Calculated properties

Calculations on cubic La$_2$O$_3$ with r²SCAN yield a calculated energy band gap of 3.88 eV. In the lab, La2O3 (C-form, Ia-3) shows an optical gap of 5.6 eV (film, onset of strong absorption, UV absorption edge).